Simulation summary

Crystal, Method, Distance from P to B (the 4 nearest B) [Å], Stretching force constant between P and B (the 4 nearest B) [eV/Å²]
cubic boron phosphide, r²SCAN, 1.96, 9.3